DFT results

Within DFT (r2SCAN), an O atom (bonded to 1 Ga and 2 Zn; 3.82 Å from the defect) at interstitial H (charge +1; as a hydroxyl; nearest metals Zn at 2.3 Å, Zn at 2.6 Å, Zn at 2.6 Å, Zn at 2.7 Å and Ga at 2.8 Å) in amorphous InGaZnO4 (remark: such values missed their lab check; a learned potential made the glass) is found to have a C_Q (e²qQ/h) of ¹⁷O of 5.16 MHz and an electric field gradient asymmetry parameter of 0.17.
Within DFT (r2SCAN), an O atom (bonded to 2 In, 1 Ga and 1 Zn at 1.88 to 2.36 Å) in amorphous phase of In-Ga-Zn-O with 2:2:1 cation stoichiometry (defect-free, quenched sample 5) (remark: such values missed their lab check; a learned potential made the glass; the sign means little, as η is near 1) is found to have a C_Q (e²qQ/h) of ¹⁷O of -2.21 MHz and an electric field gradient asymmetry parameter of 0.95.
An O atom (bonded to 3 In; 3.28 Å from the defect) at an O vacancy (charge 0; the missing O was bonded to 3 In; nearest metals In at 1.7 Å, In at 1.9 Å, In at 2.3 Å, In at 3.1 Å and Ga at 3.3 Å) in amorphous phase of In-Ga-Zn-O with 2:1:1 cation stoichiometry was studied in HSE06 on r2SCAN geometries (remark: such values missed their lab check; a learned potential made the glass), where its C_Q (e²qQ/h) of ¹⁷O equals 3.87 MHz.